Relaxed structures from a DFT study of these cases:
- C on O's site with added F near the interface of amorphous SiO2 on amorphous InGaZnO4
- C on O's site near the interface of amorphous SiO2 on amorphous InGaZnO4

They can include metastable forms and reference structures, such as a clean host or a free molecule. Learned potentials proposed many of the starting structures, and made any amorphous part.

A periodic cell (CGa20In20O149Si35Zn20), relaxed in r2SCAN:
245
Lattice="11 0 0 0 11 0 0 0 26.3236" pbc="T T T"
O 6.883 4.535 0.061
Si 9.316 10.081 0.091
O 4.721 10.296 0.137
O 7.621 9.961 0.162
O 9.743 0.56 0.414
O 6.701 1.888 0.396
O 1.563 7.471 0.532
Zn 8.826 2.157 0.623
O 4.62 3.763 0.568
Zn 0.462 5.789 0.583
Ga 6.286 0.151 0.738
O 2.151 2.504 0.732
O 2.059 10.416 0.822
In 5.419 5.804 0.958
O 9.563 6.035 1.018
O 6.672 7.47 1.174
O 10.016 9.055 1.167
In 8.671 7.591 1.937
Ga 0.956 8.758 1.895
Zn 3.025 3.88 1.979
In 1.918 1.016 2.215
O 9.069 3.233 2.199
O 1.093 4.743 2.191
O 6.123 10.8 2.511
O 4.345 5.406 2.709
Zn 4.674 9.394 2.694
O 2.746 8.473 2.832
Ga 10.716 3.627 2.869
O 10.992 7.506 3.093
O 6.058 2.861 3.188
O 0.774 10.27 3.159
O 0.476 2.034 3.344
O 3.556 10.95 3.3
Zn 7.913 2.497 3.529
O 3.187 2.558 3.457
Zn 3.712 7.013 3.743
O 8.217 8.572 3.711
Ga 5.611 4.527 3.813
O 7.074 5.646 3.939
Zn 0.852 5.931 3.882
Zn 7.452 10.312 3.916
In 5.083 1.216 4.011
Ga 2.301 9.859 4.149
O 5.187 8.229 4.236
O 8.613 0.842 4.297
O 10.404 4.56 4.499
In 10.705 0.626 4.698
In 10.022 8.194 4.823
O 2.462 6.161 4.934
Zn 6.878 7.423 4.883
Ga 2.645 2.245 5.202
O 6.173 10.892 5.295
O 1.841 0.594 5.397
In 8.451 4.974 5.421
O 4.833 4.613 5.481
O 7.356 3.169 5.607
O 2.762 9.038 5.702
O 10.741 9.833 5.778
O 4.358 1.936 5.942
O 8.653 6.993 5.894
Zn 5.06 9.319 5.968
O 0.265 7.015 6.141
O 10.195 1.891 6.348
O 1.937 3.591 6.293
Zn 10.944 3.685 6.301
Ga 3.215 5.01 6.288
In 8.005 1.28 6.424
Ga 1.973 7.561 6.498
Ga 5.691 3.512 6.762
O 6.263 7.933 6.909
In 2.095 10.524 7.246
O 9.547 4.782 7.294
O 3.119 6.434 7.425
O 8.297 10.458 7.35
Ga 10.099 6.627 7.558
Zn 10.155 9.83 7.644
O 4.331 10.162 7.608
Ga 4.616 0.978 7.697
O 6.228 1.856 7.689
O 6.678 4.92 7.668
Ga 7.6 8.819 7.806
O 4.08 3.939 7.95
O 2.853 1.291 8.206
O 1.671 8.646 8.168
O 9.296 8.138 8.309
Zn 10.464 1.696 8.383
Zn 5.733 6.602 8.351
O 0.421 0.027 8.451
O 8.576 2.21 8.509
Ga 2.493 3.047 8.503
Ga 8.04 4.03 8.618
O 0.666 3.266 8.829
O 0.463 6.164 8.84
In 2.405 6.985 9.375
O 4.467 7.625 9.502
O 6.921 9.142 9.507
Ga 6.91 1.491 9.559
Ga 10.847 4.68 9.704
O 5.14 0.723 9.759
In 4.849 9.616 9.757
Zn 4.931 4.108 9.888
O 9.026 4.966 9.884
Zn 1.075 9.684 9.95
O 6.735 3.34 9.972
O 3.206 3.039 10.306
O 6.363 6.081 10.482
O 3.541 5.572 10.588
In 8.5 9.543 10.772
O 2.949 10.153 10.775
O 10.43 10.289 10.797
O 7.815 0.708 10.99
O 1.509 8.027 11.049
In 3.286 1.147 11.083
Ga 8.048 5.925 11.229
O 9.927 2.463 11.364
O 0.516 5.002 11.443
Ga 4.855 6.713 11.363
Zn 2.42 4.311 11.535
O 9.143 7.43 11.474
Ga 10.671 0.822 11.811
In 7.909 2.846 11.894
O 1.36 1.526 12.07
O 4.803 8.477 12.071
In 0.171 6.984 12.221
O 5.847 2.529 12.318
Zn 10.673 3.728 12.633
O 7.525 9.384 12.628
In 2.76 8.889 12.732
C 8.071 4.902 12.897
O 4.61 5.717 13.104
Zn 7.941 0.207 13.245
O 3.717 1.234 13.154
O 9.972 10.914 13.34
O 2.177 6.825 13.351
Zn 8.454 7.869 13.438
O 2.459 4.17 13.453
Ga 5.796 9.239 13.541
O 6.002 0.157 13.643
Si 5.265 1.626 13.555
O 9.471 5.236 13.619
O 10.353 8.201 13.729
O 1.347 9.947 13.796
Si 3.145 5.616 13.889
O 8.32 1.964 13.966
In 1.963 2.094 14.038
In 6.205 4.356 14.054
Si 10.8 9.732 14.142
O 10.872 2.759 14.253
O 6.781 7.888 14.507
O 4.115 9.226 14.514
O 5.329 2.627 14.799
Si 9.463 2.42 15.018
Si 9.464 5.263 15.326
O 3.359 5.659 15.483
O 8.9 3.806 15.71
O 6.104 5.52 15.704
O 8.546 6.519 15.736
O 10.251 9.852 15.675
Si 6.93 6.857 15.78
O 2.164 2.153 16.005
O 10.926 5.481 15.988
Si 4.034 9.744 16.07
O 9.792 1.38 16.195
O 5.374 10.613 16.295
O 2.728 10.624 16.409
O 7.881 10.693 16.666
Si 9.486 10.867 16.674
Si 3.565 5.124 17
Si 2.487 1.075 17.129
O 4.405 3.767 17.093
O 4.084 8.535 17.132
O 6.543 7.604 17.151
Si 6.477 0.179 17.316
O 6.326 1.79 17.429
Si 0.514 5.42 17.518
O 2.041 4.901 17.555
Si 5.116 7.576 17.927
O 3.805 1.43 18.017
Si 4.977 2.545 17.953
O 4.346 6.163 17.979
O 1.281 0.994 18.193
O 0.49 6.919 18.163
O 10.034 10.644 18.17
O 10.549 4.466 18.42
O 6.293 10.569 18.81
Si 10.952 0.674 19.017
O 10.052 2 19.267
O 5.35 3.092 19.438
O 5.552 8.106 19.405
Si 1.042 7.339 19.621
O 2.498 8.064 19.567
Si 10.323 3.519 19.719
Si 5.702 9.634 19.973
O 0.351 0.006 20.422
O 3.11 4.072 20.422
O 0.042 8.373 20.375
O 4.17 9.959 20.415
O 1.215 6.002 20.509
O 0.648 3.478 20.64
Si 4.684 3.854 20.676
O 9.102 4.059 20.665
O 5.296 5.343 20.883
Si 3.209 8.742 20.87
Si 1.728 4.581 21.061
Si 0.509 9.655 21.272
O 6.579 9.785 21.314
O 3.953 7.578 21.73
O 2.034 9.399 21.758
O 4.91 3.001 22.033
Si 4.974 6.38 22.08
Si 8.788 3.931 22.249
O 7.506 2.988 22.502
O 6.405 6.988 22.472
O 10.675 9.823 22.619
O 1.877 4.739 22.662
Si 6.631 10.358 22.843
O 8.83 8.015 22.86
O 5.981 0.836 22.95
Si 6.064 2.437 23.007
O 10.121 3.41 23.005
O 8.475 5.382 22.959
Si 7.801 6.841 23.226
O 8.213 10.573 23.165
O 4.343 5.52 23.329
Si 9.347 9.46 23.409
Si 2.883 5.037 23.881
O 5.955 9.366 23.902
O 5.773 2.95 24.521
Si 10.535 3.424 24.578
O 2.353 6.322 24.737
O 0.7 2.333 24.835
O 2.926 3.666 24.762
O 7.553 6.87 24.843
O 9.697 9.418 24.98
O 2.965 0.899 25.146
O 2.84 9.066 25.098
O 10.88 4.916 25.175
O 9.102 3.164 25.335
Si 2.215 2.348 25.435
In 8.698 5.256 25.679
Si 2.759 7.551 25.718
In 6.186 8.427 25.666
Si 3.135 10.455 25.924
Si 5.933 3.219 26.106
O 4.313 7.255 26.199

A periodic cell (CGa20In20O149Si35Zn20, charge +1, net moment 1 μB), relaxed in r2SCAN:
245
Lattice="11 0 0 0 11 0 0 0 26.3236" pbc="T T T"
O 6.887 4.524 0.019
Si 9.329 10.065 0.108
O 4.738 10.27 0.139
O 7.634 9.949 0.191
O 6.726 1.877 0.405
O 9.772 0.536 0.453
O 1.57 7.453 0.531
Zn 8.854 2.137 0.59
O 4.645 3.734 0.583
Zn 0.464 5.771 0.592
Ga 6.295 0.141 0.744
O 2.163 2.484 0.745
O 2.08 10.392 0.83
In 5.425 5.782 0.947
O 9.56 6.011 1.008
O 6.656 7.461 1.179
O 10.024 9.026 1.176
In 8.654 7.569 1.909
Ga 0.952 8.726 1.894
Zn 3.035 3.859 1.98
In 1.914 0.985 2.213
O 9.106 3.212 2.178
O 1.108 4.725 2.206
O 6.094 10.804 2.52
O 4.343 5.393 2.709
Zn 4.644 9.387 2.672
O 2.74 8.451 2.843
Ga 10.744 3.598 2.871
O 0.004 7.468 3.087
O 6.069 2.844 3.215
O 0.762 10.243 3.167
O 3.535 10.932 3.338
O 0.509 2.015 3.38
Zn 7.914 2.436 3.432
O 3.207 2.543 3.475
Zn 3.714 6.997 3.749
O 8.207 8.555 3.691
Ga 5.603 4.513 3.813
O 7.069 5.628 3.908
Zn 0.861 5.908 3.9
Zn 7.439 10.294 3.887
In 5.059 1.215 4.025
O 5.18 8.24 4.232
Ga 2.281 9.826 4.162
O 8.592 0.831 4.27
O 10.421 4.514 4.511
In 10.68 0.602 4.696
Zn 6.881 7.411 4.844
In 10.016 8.164 4.792
O 2.468 6.146 4.965
Ga 2.603 2.209 5.194
In 8.468 4.92 5.339
O 6.199 10.922 5.308
O 1.799 0.567 5.443
O 4.84 4.614 5.49
O 7.312 3.18 5.689
O 2.733 9.018 5.723
O 10.648 9.816 5.771
O 8.658 6.931 5.852
Zn 5.062 9.351 5.941
O 4.306 1.899 5.978
O 0.271 7 6.119
O 10.116 1.852 6.344
O 1.901 3.565 6.281
Zn 10.906 3.633 6.345
Ga 3.201 4.968 6.287
In 7.926 1.235 6.402
Ga 1.98 7.524 6.525
Ga 5.672 3.504 6.782
O 6.246 7.952 6.858
O 9.461 4.747 7.291
In 2.082 10.479 7.278
O 3.253 6.448 7.424
O 8.217 10.46 7.447
Ga 10.06 6.591 7.494
Zn 10.079 9.796 7.628
O 4.311 10.146 7.608
Ga 4.588 0.962 7.726
O 6.181 1.867 7.738
O 4.004 3.938 7.91
O 6.504 4.893 7.863
Ga 7.551 8.78 7.867
Zn 5.32 6.627 8.001
O 1.674 8.581 8.197
O 2.826 1.249 8.328
Zn 10.399 1.618 8.339
O 9.258 8.082 8.277
O 0.383 10.96 8.435
Ga 2.451 3.046 8.484
O 8.531 2.205 8.556
Ga 8.01 4.034 8.633
O 0.605 3.195 8.745
O 0.487 6.089 8.716
In 2.356 6.951 9.442
O 4.479 7.582 9.528
Ga 6.904 1.486 9.577
Ga 10.862 4.641 9.65
O 6.886 9.105 9.568
O 5.134 0.676 9.781
Zn 4.979 4.217 9.836
In 4.816 9.581 9.779
O 9.025 5.001 9.873
Zn 0.928 9.613 9.973
O 6.728 3.307 10.113
O 3.242 3.065 10.262
O 3.561 5.583 10.62
O 2.841 10.084 10.724
O 10.306 10.39 10.749
In 3.094 1.111 10.826
O 6.35 5.881 10.885
In 8.399 9.608 10.867
O 7.737 0.768 11.102
Ga 8.114 6.061 11.108
O 1.385 7.98 11.116
O 0.691 4.916 11.265
O 9.767 2.644 11.428
Ga 4.838 6.728 11.42
O 9.021 7.571 11.495
Zn 2.53 4.251 11.591
Ga 10.479 0.958 11.703
O 1.219 1.589 11.903
In 7.776 2.891 11.992
O 4.752 8.511 12.063
In 0.118 6.851 12.351
Zn 10.906 3.76 12.617
O 5.777 2.763 12.719
O 8.499 5.07 12.74
In 2.675 8.975 12.714
O 7.528 9.472 12.777
O 3.612 1.117 12.88
O 4.453 5.801 13.205
O 9.912 0.101 13.325
Zn 7.877 0.305 13.376
C 9.691 5.443 13.401
O 2.347 4.283 13.501
O 2.066 7.007 13.531
Zn 8.537 7.986 13.535
Ga 5.763 9.206 13.541
O 5.916 0.154 13.615
Si 5.043 1.509 13.558
O 10.42 8.45 13.644
O 1.347 10.297 13.786
Si 2.968 5.733 13.949
In 1.782 1.58 13.969
O 8.223 2.134 13.998
Si 10.782 9.948 14.112
O 10.861 2.68 14.182
In 5.272 4.133 14.398
O 6.722 7.768 14.411
O 4.065 9.246 14.499
O 4.719 2.251 14.941
Si 9.457 2.526 15.004
Si 9.599 5.382 15.273
O 6.513 5.243 15.411
O 3.421 5.629 15.527
Si 6.998 6.726 15.643
O 9.035 3.934 15.697
O 8.645 6.649 15.679
O 10.301 10.021 15.662
O 1.994 1.994 15.905
O 0.023 5.594 16.027
Si 4.019 9.696 16.081
O 9.69 1.489 16.208
O 5.371 10.541 16.31
O 2.717 10.552 16.47
O 7.866 10.705 16.59
Si 9.462 10.964 16.672
O 4.466 3.812 17.017
O 6.476 7.332 17.033
Si 2.421 1.035 17.105
Si 3.511 5.111 17.078
O 4.091 8.438 17.079
Si 6.476 0.171 17.289
O 6.288 1.784 17.364
O 2.015 4.826 17.605
Si 0.512 5.446 17.569
O 3.739 1.494 17.945
Si 4.955 2.545 17.911
Si 5.123 7.505 17.898
O 4.295 6.128 18.057
O 1.255 0.97 18.214
O 0.56 6.938 18.21
O 9.964 10.709 18.175
O 10.512 4.518 18.445
O 6.356 10.597 18.798
Si 10.915 0.697 19.043
O 10.037 2.039 19.279
O 5.648 8.11 19.311
O 5.323 3.103 19.388
O 2.552 8.078 19.586
Si 10.305 3.555 19.738
Si 1.101 7.353 19.67
Si 5.775 9.619 19.938
O 0.297 0.021 20.448
O 3.112 4.037 20.428
O 0.098 8.384 20.415
O 4.246 9.953 20.372
O 0.643 3.502 20.635
O 1.277 6.016 20.552
Si 4.691 3.846 20.663
O 9.096 4.094 20.696
O 5.285 5.343 20.864
Si 3.263 8.775 20.876
Si 1.744 4.57 21.079
Si 0.548 9.682 21.299
O 6.641 9.742 21.288
O 4.011 7.609 21.733
O 2.097 9.48 21.737
O 4.953 2.986 22.005
Si 4.994 6.375 22.077
Si 8.809 3.932 22.282
O 7.533 2.984 22.531
O 6.443 6.948 22.462
O 1.891 4.695 22.68
O 10.743 9.8 22.669
Si 6.682 10.337 22.815
O 6.019 0.811 22.898
O 8.864 8.004 22.865
Si 6.088 2.41 22.997
O 10.156 3.402 23.004
O 8.507 5.37 23.033
O 8.262 10.565 23.136
Si 7.825 6.842 23.244
O 4.352 5.513 23.319
Si 9.385 9.448 23.417
Si 2.9 5.022 23.889
O 6.008 9.352 23.883
O 5.767 2.89 24.519
Si 10.567 3.409 24.578
O 2.362 6.312 24.729
O 0.727 2.314 24.839
O 2.952 3.66 24.786
O 7.566 6.888 24.858
O 9.698 9.41 24.995
O 2.849 9.052 25.097
O 2.989 0.886 25.16
O 10.906 4.895 25.186
O 9.124 3.145 25.319
Si 2.239 2.336 25.445
In 8.713 5.242 25.65
Si 2.764 7.535 25.715
In 6.186 8.424 25.663
Si 3.149 10.438 25.926
Si 5.947 3.196 26.095
O 4.318 7.24 26.197

A periodic cell (CGa20In20O149Si35Zn20, charge +1, net moment 1 μB), relaxed in r2SCAN:
245
Lattice="11 0 0 0 11 0 0 0 26.3236" pbc="T T T"
O 6.883 4.531 0.011
Si 9.326 10.08 0.094
O 7.631 9.96 0.176
O 4.722 10.277 0.172
O 9.761 0.553 0.441
O 6.718 1.888 0.398
O 1.573 7.463 0.528
Zn 8.838 2.15 0.612
O 4.64 3.75 0.581
Zn 0.472 5.784 0.58
Ga 6.296 0.152 0.74
O 2.16 2.499 0.745
O 2.051 10.403 0.825
In 5.434 5.793 0.946
O 9.571 6.02 1.017
O 6.682 7.462 1.175
O 10.028 9.044 1.161
In 8.679 7.584 1.927
Ga 0.951 8.759 1.879
Zn 3.037 3.88 1.976
In 1.898 1.009 2.211
O 9.09 3.225 2.195
O 1.108 4.746 2.198
O 6.112 10.83 2.518
Zn 4.65 9.42 2.645
O 4.351 5.415 2.705
O 2.733 8.478 2.826
Ga 10.733 3.628 2.865
O 10.992 7.505 3.088
O 6.07 2.875 3.207
O 0.757 10.273 3.169
O 3.536 10.964 3.304
O 0.504 2.049 3.38
Zn 7.917 2.478 3.494
O 3.208 2.576 3.475
Zn 3.717 7.025 3.723
O 8.221 8.588 3.699
Ga 5.612 4.542 3.813
O 7.077 5.66 3.923
Zn 0.859 5.94 3.88
Zn 7.442 10.326 3.902
In 5.06 1.241 4.01
Ga 2.291 9.854 4.139
O 5.18 8.267 4.199
O 8.606 0.853 4.304
O 10.416 4.557 4.497
In 10.695 0.636 4.712
Zn 6.879 7.447 4.831
In 10.029 8.21 4.809
O 2.47 6.178 4.944
Ga 2.618 2.256 5.196
O 6.177 10.942 5.297
O 1.823 0.61 5.426
In 8.469 4.969 5.371
O 4.844 4.641 5.489
O 7.335 3.198 5.657
O 2.755 9.059 5.7
O 10.706 9.847 5.796
O 8.666 6.985 5.876
Zn 5.05 9.371 5.919
O 4.324 1.949 5.974
O 0.285 7.028 6.127
O 1.914 3.604 6.297
Zn 10.917 3.673 6.308
Ga 3.208 5.006 6.275
In 7.962 1.276 6.425
O 10.163 1.885 6.373
Ga 1.997 7.566 6.488
Ga 5.674 3.513 6.766
O 6.239 7.962 6.831
O 9.514 4.781 7.28
In 2.072 10.532 7.254
O 3.26 6.486 7.396
O 8.228 10.461 7.398
Ga 10.075 6.63 7.504
Zn 10.092 9.856 7.648
O 4.309 10.174 7.591
Ga 4.595 0.989 7.715
O 6.191 1.889 7.727
O 6.55 4.901 7.806
Ga 7.57 8.78 7.814
O 4.03 3.981 7.941
Zn 5.389 6.61 8.014
O 1.696 8.628 8.167
O 2.835 1.293 8.309
O 9.279 8.125 8.287
Zn 10.427 1.7 8.407
O 0.396 0.02 8.457
O 8.525 2.207 8.523
Ga 2.478 3.085 8.504
Ga 7.993 4.027 8.647
O 0.647 3.263 8.835
O 0.496 6.16 8.771
In 2.406 6.987 9.385
O 4.503 7.579 9.507
O 6.89 9.093 9.515
Ga 6.908 1.479 9.581
Ga 10.838 4.713 9.655
In 4.831 9.593 9.721
O 5.13 0.697 9.756
O 9.013 5.011 9.832
Zn 4.985 4.199 9.887
Zn 1.008 9.617 9.918
O 6.746 3.293 10.129
O 3.236 3.088 10.303
O 3.493 5.604 10.637
O 2.902 10.094 10.694
In 3.142 1.116 10.849
O 6.342 5.91 10.783
In 8.423 9.533 10.805
O 10.364 10.231 10.758
O 7.683 0.668 11.082
O 1.483 8 11.074
O 9.772 2.356 11.206
Ga 8.11 5.936 11.229
O 0.497 4.988 11.415
Ga 4.833 6.71 11.385
O 9.117 7.489 11.491
Zn 2.394 4.29 11.552
Ga 10.593 0.788 11.71
O 1.266 1.561 11.923
In 7.836 2.787 12.033
O 4.751 8.453 12.087
In 0.133 6.964 12.243
Zn 10.549 3.627 12.438
O 5.814 2.672 12.719
C 8.733 4.841 12.739
In 2.72 8.943 12.707
O 7.508 9.364 12.699
O 3.629 1.094 12.911
O 4.462 5.727 13.196
Zn 7.902 0.174 13.323
O 9.945 10.958 13.303
O 2.41 4.153 13.488
O 2.033 6.868 13.455
Zn 8.534 7.921 13.497
O 5.93 0.074 13.63
Si 5.074 1.44 13.58
Ga 5.777 9.137 13.553
O 9.484 5.617 13.719
O 10.417 8.296 13.717
O 1.365 10.118 13.755
In 1.883 1.945 13.936
Si 2.975 5.645 13.931
O 8.237 1.94 14.041
O 10.822 2.731 14.099
Si 10.823 9.827 14.12
In 5.349 4.082 14.337
O 6.805 7.74 14.453
O 4.101 9.167 14.528
O 4.749 2.225 14.946
Si 9.47 2.449 14.976
O 6.526 5.228 15.389
Si 9.515 5.352 15.408
O 3.374 5.6 15.517
O 8.998 3.862 15.642
Si 6.984 6.705 15.711
O 10.299 9.936 15.658
O 1.982 2.092 15.916
O 8.609 6.572 15.947
O 10.992 5.526 16.034
Si 4.019 9.708 16.079
O 9.806 1.442 16.182
O 5.396 10.514 16.321
O 2.737 10.628 16.373
O 7.895 10.723 16.605
Si 9.502 10.927 16.658
O 4.494 3.824 17.016
O 6.353 7.334 17.031
Si 2.427 1.079 17.064
Si 3.489 5.084 17.065
O 4.004 8.498 17.14
Si 6.494 0.162 17.297
O 6.299 1.775 17.374
O 1.998 4.76 17.593
Si 0.511 5.407 17.578
O 3.743 1.509 17.924
Si 4.968 2.548 17.907
Si 5.024 7.524 17.923
O 4.203 6.14 18.056
O 1.27 0.968 18.179
O 0.582 6.908 18.195
O 10.002 10.676 18.163
O 10.494 4.501 18.455
O 6.356 10.582 18.805
Si 10.942 0.681 19.02
O 10.051 2.014 19.266
O 5.597 8.106 19.327
O 5.324 3.103 19.388
O 2.551 8.067 19.597
Si 10.302 3.527 19.745
Si 1.101 7.34 19.662
Si 5.751 9.618 19.945
O 0.338 0.011 20.424
O 3.105 4.031 20.426
O 0.093 8.375 20.394
O 4.225 9.961 20.386
O 1.264 6.002 20.545
O 0.639 3.488 20.642
Si 4.686 3.845 20.661
O 9.085 4.054 20.696
O 5.274 5.345 20.86
Si 3.255 8.769 20.889
Si 1.738 4.561 21.081
Si 0.542 9.671 21.284
O 6.617 9.734 21.296
O 4.008 7.608 21.746
O 2.08 9.453 21.753
O 4.947 2.986 22.003
Si 4.993 6.373 22.079
Si 8.802 3.918 22.285
O 7.524 2.974 22.544
O 6.441 6.946 22.462
O 10.715 9.812 22.637
O 1.89 4.7 22.68
Si 6.66 10.334 22.82
O 5.997 0.808 22.904
O 8.859 8.004 22.859
Si 6.075 2.407 23.001
O 10.148 3.393 23.012
O 8.506 5.367 23.013
O 8.24 10.563 23.136
Si 7.827 6.836 23.237
O 4.354 5.508 23.32
Si 9.372 9.453 23.405
Si 2.9 5.025 23.889
O 5.986 9.353 23.893
O 5.748 2.894 24.518
Si 10.562 3.412 24.585
O 2.369 6.318 24.73
O 0.724 2.318 24.843
O 2.948 3.663 24.784
O 7.574 6.884 24.851
O 9.699 9.425 24.981
O 2.852 9.061 25.101
O 2.988 0.893 25.167
O 10.905 4.904 25.18
O 9.124 3.155 25.336
Si 2.235 2.342 25.447
In 8.715 5.25 25.665
Si 2.771 7.543 25.716
In 6.202 8.422 25.665
Si 3.14 10.444 25.935
Si 5.938 3.205 26.093
O 4.325 7.249 26.199

A periodic cell (CGa20In20O149Si35Zn20, charge +1, net moment 1 μB), relaxed in r2SCAN:
245
Lattice="11 0 0 0 11 0 0 0 26.3236" pbc="T T T"
O 6.887 4.548 0.041
Si 9.322 10.093 0.096
O 7.627 9.975 0.17
O 4.716 10.298 0.152
O 9.758 0.567 0.435
O 6.713 1.905 0.402
O 1.565 7.482 0.519
Zn 8.837 2.165 0.601
O 4.63 3.773 0.57
Zn 0.468 5.8 0.562
Ga 6.289 0.167 0.722
O 2.153 2.517 0.722
O 2.05 10.419 0.811
In 5.422 5.816 0.937
O 9.568 6.039 1.007
O 6.668 7.487 1.174
O 10.019 9.061 1.171
In 8.668 7.594 1.918
Ga 0.951 8.769 1.871
Zn 3.035 3.891 1.958
In 1.91 1.027 2.19
O 9.089 3.243 2.182
O 1.107 4.761 2.183
O 6.114 10.831 2.5
Zn 4.657 9.419 2.631
O 4.349 5.431 2.699
Ga 10.732 3.643 2.85
O 2.745 8.486 2.812
O 0.007 7.515 3.086
O 6.068 2.888 3.187
O 0.764 10.279 3.156
O 3.546 10.971 3.283
O 0.504 2.061 3.352
O 3.202 2.578 3.448
Zn 7.918 2.501 3.485
Zn 3.722 7.038 3.724
O 8.226 8.584 3.701
Ga 5.611 4.553 3.798
O 7.074 5.674 3.928
Zn 0.875 5.946 3.862
Zn 7.451 10.325 3.867
In 5.07 1.246 3.986
Ga 2.305 9.866 4.123
O 5.185 8.278 4.203
O 8.617 0.854 4.265
O 10.412 4.575 4.485
In 10.706 0.631 4.667
Zn 6.885 7.457 4.841
In 10.041 8.209 4.804
O 2.476 6.185 4.943
Ga 2.615 2.255 5.174
O 6.202 10.947 5.274
O 1.825 0.602 5.395
In 8.463 4.982 5.376
O 4.838 4.632 5.473
O 7.356 3.192 5.619
O 2.743 9.063 5.687
O 10.673 9.864 5.795
O 4.325 1.948 5.934
O 8.684 6.991 5.886
Zn 5.073 9.383 5.914
O 0.297 7.04 6.136
O 10.197 1.884 6.327
O 1.914 3.608 6.268
Zn 10.924 3.681 6.267
Ga 3.209 4.995 6.269
In 7.985 1.257 6.372
Ga 2.017 7.562 6.48
Ga 5.687 3.51 6.736
O 6.253 7.968 6.839
In 2.049 10.525 7.233
O 9.529 4.79 7.293
O 3.269 6.473 7.394
O 8.201 10.48 7.449
Ga 10.088 6.645 7.506
O 6.193 1.847 7.644
Zn 10.073 9.859 7.647
O 4.315 10.161 7.575
Ga 4.569 0.981 7.671
O 6.59 4.918 7.724
Ga 7.569 8.779 7.846
O 4.049 3.953 7.941
Zn 5.402 6.61 8.019
O 2.814 1.285 8.226
O 1.711 8.633 8.166
Zn 10.456 1.697 8.347
O 9.285 8.13 8.306
O 8.566 2.223 8.438
Ga 2.499 3.053 8.53
O 0.381 10.998 8.482
Ga 8.028 4.037 8.585
O 0.489 6.162 8.789
O 0.668 3.245 8.862
Ga 6.907 1.452 9.413
In 2.413 6.993 9.374
O 4.502 7.596 9.505
O 6.9 9.046 9.558
O 5.112 0.708 9.72
Ga 10.857 4.701 9.661
In 4.837 9.605 9.719
Zn 5.015 4.185 9.879
O 9.032 4.909 9.896
Zn 1.04 9.655 9.943
O 6.772 3.272 9.983
O 3.25 3.051 10.319
O 3.513 5.601 10.595
O 6.325 5.865 10.701
O 7.757 0.647 10.839
In 8.437 9.578 10.819
O 2.927 10.138 10.779
O 10.415 10.215 10.883
In 3.259 1.138 11.033
O 1.491 8.01 11.052
Ga 8.07 5.808 11.247
O 9.858 2.362 11.404
O 0.503 4.979 11.429
Ga 4.855 6.697 11.386
Zn 2.455 4.318 11.541
O 9.092 7.349 11.561
In 7.854 2.591 11.83
Ga 10.669 0.742 11.875
O 1.312 1.589 12.096
O 4.811 8.463 12.076
In 0.172 6.96 12.236
O 5.869 2.561 12.411
Zn 10.855 3.555 12.528
In 2.763 8.874 12.725
O 7.567 9.439 12.731
C 8.136 4.903 13.035
O 3.71 1.206 13.108
O 4.593 5.686 13.139
O 2.168 6.811 13.361
O 9.979 10.904 13.443
O 2.441 4.157 13.458
Zn 8.488 7.883 13.465
Ga 5.796 9.2 13.549
Si 5.234 1.59 13.587
O 6.001 0.146 13.688
Zn 7.974 0.125 13.663
O 9.362 5.264 13.702
O 10.384 8.184 13.766
O 1.364 9.952 13.791
Si 3.129 5.601 13.915
O 8.333 2.001 13.979
In 2.003 2.088 14.076
In 6.158 4.283 14.066
Si 10.839 9.704 14.2
O 10.887 2.818 14.258
O 6.789 7.793 14.46
O 4.127 9.196 14.521
O 5.23 2.579 14.839
Si 9.499 2.448 15.033
Si 9.445 5.267 15.432
O 3.338 5.637 15.507
O 6.121 5.459 15.708
O 10.3 9.819 15.738
O 8.918 3.791 15.781
O 8.53 6.515 15.848
Si 6.909 6.819 15.787
O 2.123 2.163 16.044
O 10.929 5.506 16.012
Si 4.028 9.732 16.075
O 9.846 1.363 16.16
O 5.386 10.573 16.303
O 2.736 10.647 16.362
O 7.892 10.729 16.56
Si 9.509 10.87 16.684
Si 3.548 5.107 17.028
Si 2.476 1.063 17.145
O 4.393 3.755 17.115
O 6.471 7.624 17.1
O 4.026 8.54 17.155
Si 6.495 0.167 17.299
O 6.315 1.774 17.423
Si 0.519 5.45 17.548
O 2.027 4.886 17.583
Si 5.076 7.583 17.933
O 3.797 1.413 18.027
Si 4.972 2.529 17.97
O 4.331 6.159 17.986
O 1.269 0.922 18.199
O 0.528 6.957 18.167
O 9.968 10.677 18.206
O 10.523 4.523 18.436
O 6.379 10.537 18.787
Si 10.929 0.689 19.04
O 10.062 2.042 19.241
O 5.357 3.079 19.448
O 5.566 8.104 19.393
Si 1.081 7.369 19.631
O 2.536 8.094 19.571
Si 10.315 3.555 19.725
Si 5.75 9.63 19.961
O 3.112 4.056 20.412
O 0.082 8.4 20.384
O 4.223 9.986 20.392
O 0.301 0.04 20.458
O 1.254 6.023 20.503
O 0.644 3.508 20.634
Si 4.687 3.858 20.678
O 9.092 4.079 20.672
O 5.28 5.357 20.872
Si 3.246 8.786 20.868
Si 1.742 4.593 21.055
Si 0.533 9.684 21.289
O 6.622 9.777 21.304
O 3.979 7.618 21.735
O 2.075 9.472 21.736
O 4.914 3.016 22.04
Si 4.982 6.398 22.073
Si 8.793 3.944 22.258
O 7.51 3.005 22.513
O 6.425 6.987 22.457
O 1.891 4.746 22.655
O 10.721 9.807 22.654
Si 6.665 10.367 22.829
O 6.004 0.84 22.919
O 8.845 8.024 22.861
Si 6.071 2.44 23.005
O 10.133 3.417 22.995
O 8.491 5.391 22.987
Si 7.812 6.855 23.227
O 8.246 10.586 23.152
O 4.351 5.542 23.325
Si 9.37 9.465 23.414
Si 2.895 5.048 23.874
O 5.983 9.383 23.895
O 5.769 2.931 24.524
Si 10.547 3.429 24.567
O 2.357 6.328 24.732
O 0.712 2.337 24.823
O 2.939 3.677 24.757
O 7.556 6.889 24.843
O 9.698 9.425 24.99
O 2.975 0.908 25.146
O 2.843 9.076 25.086
O 10.891 4.92 25.167
O 9.112 3.17 25.321
Si 2.225 2.358 25.423
In 8.707 5.264 25.658
Si 2.762 7.56 25.706
In 6.195 8.438 25.656
Si 3.134 10.461 25.917
Si 5.94 3.228 26.101
O 4.317 7.271 26.191
